First-principles data

Within PET-OMat-S (machine-learned potential), LaYCu₂ [Fm3̄m, #225] is found to have a lowest optical phonon at the zone centre (negative if imaginary) of 67.83 cm⁻¹.
Ba₂Sn₃O₈ [C2/m, #12] was studied in rigid-ion Morse (force field), where its lowest optical phonon at the zone centre (negative if imaginary) equals 81.81 cm⁻¹.
Within GGA-PBEsol, ScPdAg [I4mm, #107] is found to have a lowest optical phonon at the zone centre (negative if imaginary) of 127.3 cm⁻¹.
Sc₃CuAl₂ [P4/mmm, #123] was studied in SevenNet-0 (machine-learned potential), where its lowest optical phonon at the zone centre (negative if imaginary) equals 66.80 cm⁻¹.